Calculated properties

Formula, System, Functional, Remark, "Sn 3d5/2 binding energy (referenced to the vacuum level of the adsorbate-free surface, calibrated to one measured line) [eV]"
"In2O3(111) (bixbyite, hydroxylated, bridging OH: 3.4 nm⁻²)", "Sn atom (in C6H18N3Sn; bonded to 3 N, and to O of the surface) of the adsorbed product of the step O-H* + Sn(NMe2)4 → O-Sn(NMe2)3* + HNMe2, coverage = 0.56/nm2", r²SCAN ΔSCF on r²SCAN+rVV10 geometries, "its lab check passed, but had no case like this; its calibration, in a metal, may not carry over; the product may have lower forms", 491.03
clean Ge(100)-p(2×2) surface with asymmetric dimers, "Sn atom (bonded to 4 N) of intact adsorbed Sn(NMe2)4, coverage = 0.78/nm2", HSE06 ΔSCF on r²SCAN+rVV10 geometries, "its lab check passed, but had no case like this; its calibration, in a metal, may not carry over; at best metastable, as a reacted form is lower; less sure, as electrons probably drifted into a level that the hole pulls down", 491.20